r2SCAN predicts that an O atom (bonded to 3 Ga; 3.12 Å from the defect) at interstitial H (charge -1; as a hydroxyl; nearest metals Ga at 2.5 Å, Ga at 2.5 Å, Ga at 2.6 Å, Ga at 2.6 Å and Ga at 3.0 Å) in amorphous In-Ga oxide (In:Ga = 1:5) (remark: not checked against measurements; a learned potential made the glass; metals trap two of the electrons, and in HSE06 such forms are almost never as stable as charge +1; without the cell's charged background, about 0.2 eV higher per unit of positive charge; with the core hole its sign may differ) has an O 1s binding energy shift in the initial-state approximation, relative to the O mean in the pristine film of -0.17 eV and an initial-state O 1s core-level binding energy shift relative to the same atom in the defect-free structure of 0.04 eV.

r2SCAN predicts that an O atom (bonded to 2 Ga and 1 Zn; 2.69 Å from the defect) at an O vacancy with one H 2.2 Å away (charge -1; as H on metal; the missing O was bonded to 2 Ga and 1 Zn; the metals nearest to the vacant site are Ga at 1.4 Å, Ga at 1.6 Å, Zn at 2.4 Å, Ga at 2.7 Å and Zn at 3.1 Å) in amorphous Ga-Zn oxide (Ga:Zn = 5:1) (remark: not checked against measurements; a learned potential made the glass; metals trap two of the electrons; without the cell's charged background, about 0.2 eV higher per unit of positive charge; with the core hole its sign may differ) has an O 1s binding energy shift in the initial-state approximation, relative to the O mean in the pristine film of -0.34 eV and an initial-state O 1s core-level binding energy shift relative to the same atom in the defect-free structure of -0.29 eV.

r2SCAN gives an O atom (neighbours Ga at 1.88 Å (which has 4 O), In at 2.13 Å (6 O), In at 2.26 Å (6 O)) in In-Ga-Zn oxide (amorphous, 3:2:1 metal atomic ratio) (pristine, quenched model 5) (remark: not checked against measurements; a learned potential made the glass) an O 1s binding energy shift in the initial-state approximation, relative to the O mean in the pristine film of -0.04 eV.

r2SCAN gives an O atom (bonded to 2 In, 1 Ga and 2 Zn; 3.61 Å from the defect) at interstitial H (charge +1; as a hydroxyl; nearest metals In at 2.4 Å, Zn at 2.5 Å, Zn at 2.6 Å, In at 2.6 Å and In at 2.6 Å) in In-Ga-Zn oxide (amorphous, 3:1:1 metal atomic ratio) (remark: not checked against measurements; a learned potential made the glass; without the cell's charged background, about 0.2 eV higher per unit of positive charge; with the core hole its sign may differ) an O 1s binding energy shift in the initial-state approximation, relative to the O mean in the pristine film of -0.08 eV and an initial-state O 1s core-level binding energy shift relative to the same atom in the defect-free structure of 0.12 eV.